Q: What does PBEsol give for a sheet of CrPS4 (+1% biaxial strain in its plane)?
A: The EA is 5.08 eV.